pristine GaN(10-10), surface Ga atom (bonded to 3 N, and to Cl of the adsorbate; level with the adsorbate-free surface's top heavy atom) beside reacted MoO2Cl2 (split into ClMoO2 (on Ga and N) and Cl (on Ga)), surface coverage 1.01 nm⁻² by HSE06 ΔSCF on r2SCAN+rVV10 geometries (remark: its lab check passed, but had no case like this; its calibration, in a metal, may not carry over; other products may be lower) → core-level Ga 2p3/2 binding energy (from the vacuum level of the adsorbate-free surface, calibrated to one measured line) 1122.52 eV
TiAl$_2$ (space group Cmmm), Al-rich by 0.2 at.%, lattice parameter a smaller than b by r2SCAN + transition-state theory with r2SCAN vibrations (remark: this method missed its lab check on diffusion in compounds; a lower path may exist) → Arrhenius activation energy at 300 °C of the net-transport (not tracer) diffusivity of Al (along a) 3.09 eV, log10 of the net-transport (not tracer) diffusivity of Al in cm²/s at 100 °C (along a) -42.9, log10 of the net-transport (not tracer) diffusivity of Al in cm²/s at 300 °C (along a) -29.3, log10 of the net-transport (not tracer) diffusivity of Al in cm²/s at 400 °C (along a) -25.2, prefactor of the net-transport (not tracer) diffusivity of Al (along a) 0.007 cm²/s, activation volume of the net-transport (not tracer) diffusivity of Al (along a) 0.99 atomic volumes
a-InGaZnO$_4$ (low density, 5.53 g/cc), O atom (bonded to 2 In and 2 Zn; 2.47 Å from the defect) at an O vacancy (charge +2; the missing O was bonded to 1 In and 3 Zn; nearest metals Zn at 2.1 Å, In at 2.2 Å, Zn at 2.7 Å, Zn at 2.8 Å and Ga at 3.3 Å) by DFT (r2SCAN) (remark: not checked against measurements; a learned potential made the glass; without the cell's charged background, about 0.2 eV higher per unit of positive charge; with the core hole its sign may differ) → initial-state O 1s binding-energy shift (relative to its element's mean in the defect-free film) 0.80 eV, initial-state O 1s binding-energy shift (relative to the same atom without the defect) 0.89 eV
gas-phase ion-pair formation e⁻ + 1-C6H12 → CH3CH2CHCH2CHCH2⁺ + H⁻ + e⁻, parent molecule: 1-hexene by r2SCAN-D4//ωB97X-D3(BJ) (remark: not checked against measurements) → thermochemical threshold energy at 0 K 10.02 eV